Computed values

* gaseous Zn(NHtBu)2, name: bis(tert-butylamido)zinc: ωB97X-D3(BJ) central atom–ligand distance d(Zn–N) 1.809 Å, N–Zn–N angle 177 °
* the transition state of the gas-phase ligand exchange Si(CH3)3(N(CH3)2) + Zn(C2H5)2 → Si(CH2CH3)(CH3)3 + Zn(N(CH3)2)(C2H5), singlet path: ωB97X-D3(BJ) forming Zn–N bond length 1.97 Å, Mayer bond order of the incipient Zn···N bond 0.52